Task: estimate the PBEsol on HSE06 geometries result for Y on Zr's site in monoclinic ZrO2 (P21/c) (charge 0, spin 1/2, about C1 symmetry, nucleus: Zr with 7 O at 2.05 to 2.25 Å, 2.17 Å from the atom with the most spin) (remark: a lower, rearranged state exists).
Answer: e²qQ/h (⁹¹Zr) 13.3 MHz and spin-up minus spin-down electron count in the atom's Voronoi cell -0.011 electrons